Computed values

DD-r2SCAN gives a nearest-neighbor Al_Ga–Li_Ga pair in α-GaN (net spin moment: 1 μB for charge -1, 0 μB for charge -2) (remark: such values missed their lab check) a vertical emission energy if radiative (electron capture at charge -1) of 1.41 eV, a vertical photoionization energy (electron release from charge -2) of 2.91 eV, a vertical emission energy if radiative (hole capture at charge -2) of 0.78 eV and a vertical photoionization energy (hole release from charge -1) of 2.29 eV.
r2SCAN predicts that a nearest-neighbor C_O–La_Hf pair in monoclinic HfO2 (O site with 4 Hf ligands, mean bond length 2.20 Å, net spin moment 1 μB when the charge is -2 and 0 μB when it is -3, metastable geometry at charge -3) (remark: the pair isn't bound at some charges; such energies were too low in their lab check) has a vertical emission energy if radiative (electron capture at charge -2) of 0.50 eV and a vertical photoionization energy (electron release from charge -3) of 2.28 eV.
DD-r2SCAN predicts that the Na_Al defect in wurtzite AlN (P63mc, #186) (net spin moment: 3 μB for charge +1, 2 μB for charge 0) (remark: the spin is unsure; such values missed their lab check) has a vertical emission energy if radiative (electron capture at charge +1) of 4.47 eV, a vertical photoionization energy (electron release from charge 0) of 5.95 eV, a vertical emission energy if radiative (hole capture at charge 0) of 0.69 eV and a vertical photoionization energy (hole release from charge +1) of 2.17 eV.
HISS predicts that a nearest-neighbor Ge_Si–Si_i pair in diamond cubic Si (spin magnetic moments of 1 and 0 μB in charge states +1 and 0, respectively, metastable in charge state 0) (remark: one charge is never the lowest (negative U); it has rearranged away from the named sites; such values missed their lab check) has a vertical emission energy if radiative (electron capture at charge +1) of 0.24 eV, a vertical photoionization energy (electron release from charge 0) of 0.88 eV, a vertical emission energy if radiative (hole capture at charge 0) of 0.54 eV and a vertical photoionization energy (hole release from charge +1) of 1.18 eV.